Calculated properties

Crystal & Symmetry & System & Functional & Remark & Result \\
\hline
La3NiIr2 & Cmcm & - & r2SCAN & - & net moment 0.00 μB per atom \\
Mg2IrGa3 & Cmcm & - & r2SCAN & - & density 7.64 g/cm³; energy above competing phases 54 meV/atom; cohesive energy 3.54 eV/atom; states at Fermi level 0.28 per eV per atom \\
CaAl2O4-II & - & point defect As(O) & the study of a defect (r2SCAN, along one configuration coordinate) & - & width of the defect's emission band at half its height, at 300 K 0.67 eV; defect's Huang-Rhys factor 16.4 \\
(111) Al5O3N3 surface & Pmm2 & - & r2SCAN & may be polar & surface energy 2.45 J/m² \\
Pb3SiO5 & P21 & - & r2SCAN & - & bulk modulus 34 GPa \\
(100) SrPdGe3 surface & I4mm & - & r2SCAN & - & adsorption energy of H by r2SCAN -0.094 eV; adsorption energy of CO by r2SCAN -0.77 eV; adsorption energy of H less that of CO by r2SCAN 0.68 eV \\
ordered GeSe0.5S0.5 & P21/m & - & r2SCAN+D4 & - & energy of formation -0.25 eV per atom \\
Ra2WO5 & P1 & - & r2SCAN & - & depth of the self-trapped hole's level 1.56 eV; hole self-trapping energy 0.73 eV; depth of the level of a hole self-trapped on O 1.56 eV \\
(10-2) Al2Te4O11 surface & P21/c & - & HSE06, as a correction to r2SCAN & - & electron affinity by HSE06 2.09 eV; ionisation energy by HSE06 6.16 eV \\
Nb2Pd & Fmmm & - & r2SCAN+rVV10 & - & volume 16.6 Å³ per atom \\
Ti5Sn5O14 & P1 & - & r2SCAN+U+rVV10 & - & bulk modulus 62 GPa \\
purpurite (MnPO4) & - & - & r2SCAN+U & - & net moment 0.00 μB per atom \\